formula  space group  system  theory  walk-off angle ρ for the best phase-matched direction at 1064 nm [degrees]  birefringence (λ = 1064 nm)  shortest phase-matched second-harmonic wavelength [nm]
LiCsAs2O6  P1, no. 1  wavelength: 1064  crystal optics for second-harmonic generation (r2SCAN's bands, shifted to HSE06's gap)  1.3  0.074  269